DFT results

According to r2SCAN, Na2TlCl3 (Immm) has a CBM effective mass of 0.80 m_0.
At the r2SCAN level, Al₄TeS₅ (P1) shows a CBM effective mass of 0.43 m_0.
At the PBEsol+D3+SOC level, Cs2AuAs (Cmcm) shows a CBM effective mass of 0.43 m_0.
At the r2SCAN+D3(BJ)-ATM level, LiIrSe₂ (P3̄m1) (remark: doubtful) shows a CBM effective mass of 0.34 m_0.